According to optB86b-vdW on r2SCAN geometries, Mn migration by the vacancy mechanism in MoSi2 (I4/mmm) (on Mo's site, paired with a vacancy of Mo) (remark: the same calculation in r2SCAN missed its lab check; may not be converged with the cell's size; an upper bound; a lower path may be missing) has an activation energy of diffusion at a fixed vacancy concentration of 5.74 eV.
At the PBEsol on r2SCAN geometries level, Ag diffusing by the vacancy mechanism in Ir1 Si1 (Pnma, #62) (Ir-site species + V_Ir pair, cell setting with b < a < c) (remark: the same calculation in r2SCAN missed its lab check; an upper bound) shows an activation energy of diffusion at a fixed vacancy concentration of 3.10 eV.
At the optB86b-vdW on r2SCAN geometries level, Pd diffusing by the vacancy mechanism in N3 Nb4 (I4/mmm, #139) (substituting for Nb, as a complex with a vacant Nb site) (remark: the same calculation in r2SCAN missed its lab check) shows an activation energy of diffusion at a fixed vacancy concentration of 3.07 eV.
At the optB86b-vdW on r2SCAN geometries level, W diffusing by the vacancy mechanism in Al1 Sc1 (Pm-3m, #221) (substituting for Al, as a complex with a vacant Al site) (remark: the same calculation in r2SCAN missed its lab check; the whole cell distorts, so it may depend on the cell's size; an upper bound) shows an activation energy of diffusion at a fixed vacancy concentration of 2.96 eV.
According to PBEsol on r2SCAN geometries, In migration by the vacancy mechanism in NbSi2 (P6222) (on Si's site, paired with a vacancy of Si) (remark: the same calculation in r2SCAN missed its lab check) has an activation energy of diffusion at a fixed vacancy concentration of 0.70 eV.
At the optB86b-vdW on r2SCAN geometries level, Na diffusing by the vacancy mechanism in B2 Hf1 (P6/mmm, #191) (substituting for Hf, as a complex with a vacant Hf site) (remark: the same calculation in r2SCAN missed its lab check; may not be converged with the cell's size) shows an activation energy of diffusion at a fixed vacancy concentration of 5.90 eV.
According to r²SCAN, Ga diffusing by the vacancy mechanism in Mo1 P1 (P-6m2, #187) (substituting for Mo, as a complex with a vacant Mo site) (remark: this method missed its lab check; a structure wasn't relaxed in its final electronic state) has an activation energy of diffusion at a fixed vacancy concentration of 3.31 eV.
At the PBEsol on r2SCAN geometries level, Na diffusing by the vacancy mechanism in Al3 Ru2 (I4/mmm, #139) (substituting for Al, as a complex with a vacant Al site) (remark: the same calculation in r2SCAN missed its lab check; an upper bound) shows an activation energy of diffusion at a fixed vacancy concentration of 0.96 eV.
At the optB86b-vdW on r2SCAN geometries level, K diffusing by the vacancy mechanism in Al3 Sc1 (Pm-3m, #221) (substituting for Al, as a complex with a vacant Al site) (remark: the same calculation in r2SCAN missed its lab check) shows an activation energy of diffusion at a fixed vacancy concentration of 0.77 eV.
At the r²SCAN level, Mo diffusing by the vacancy mechanism in Al1 Ru1 (Pm-3m, #221) (starting from an Mo_Ru–V_Ru pair, whose minimum-energy arrangement puts Mo on the Al sublattice) (remark: this method missed its lab check; an upper bound) shows an activation energy of diffusion at a fixed vacancy concentration of 2.08 eV.
According to RPBE on r2SCAN geometries, Na diffusing by the vacancy mechanism in Al1 Rh1 (Pm-3m, #221) (substituting for Al, as a complex with a vacant Al site) (remark: the same calculation in r2SCAN missed its lab check; an upper bound) has an activation energy of diffusion at a fixed vacancy concentration of 2.05 eV.
According to optB86b-vdW on r2SCAN geometries, Mn migration by the vacancy mechanism in NbC (Fm-3m) (on C's site, paired with a vacancy of C) (remark: the same calculation in r2SCAN missed its lab check) has an activation energy of diffusion at a fixed vacancy concentration of 1.91 eV.